DFT results

HfS2 [No. 186] / PBE+D3(BJ) / electron effective mass 0.56 electron masses
HgSnSe2 [No. 166] / MACE-MPA-0 (machine-learned potential) / volume 25.9 Å³ per atom
ordered In0.25Ga0.75Te0.5Se0.5 [No. 156], -1% biaxial strain parallel to (0001) / PBE+D3(BJ) / lattice constant a 3.958 Å / lattice constant c 16.49 Å / density 5.472 g/cm³ / mean distance to the nearest neighbour 2.573 Å / shortest distance from Ga to its first shell of neighbours 2.443 Å / longest distance from Ga to its first shell of neighbours 2.649 Å
InAu3Sb [No. 10] / DFT-PBEsol / density of states within about 0.2 eV of the Fermi level 0.360 states/eV per atom